Calculated properties

ZnAsS3 (C2/m) by HSE06+D3(BJ) → calculated smallest direct gap 2.803 eV, hole mass (harmonic mean over directions) 0.639 m_e, shear modulus (Hill average) 23.66 GPa, Young's modulus (Hill average) 59.30 GPa, Poisson's ratio (Hill average) 0.253
In6NPSb4 (Pmm2) by PBEsol → bulk modulus 52 GPa
Sc6AlGaSi4 (C2/m) by r2SCAN+D3(BJ)-ATM → density of states within about 0.4 eV of the Fermi level 0.502 states/eV per atom, energy of mixing from Sc3AlSi2 and Sc3GaSi2 in the Immm structure 0.158 meV/atom
trigonal Ag2CaSeTe (P3m1, no. 156) by r2SCAN → hole mass (harmonic mean over directions) 0.312 m_e